Calculated properties

| Crystal | Symmetry | Method | Volume [Å³/atom] |
|---|---|---|---|
| ZrGeC2 | R3m | PBEsol | 14.1 |